Computed values

| crystal | symmetry | system | functional | calculated min. direct gap [eV] |
|---|---|---|---|---|
| MoTe2 (molybdenum ditelluride) | - | 2D slab, +1.2% biaxial strain in its plane | hybrid DFT (HSE06) | 1.411 |
| reidite-type hafnium silicate | - | - | DFT-PBE | 5.031 |
| CdGa4O8Zn | F-43m | at 5 GPa | HSE06@PBE | 3.784 |
| GeHfNi | F-43m | - | hybrid DFT (HSE06) | 1.679 |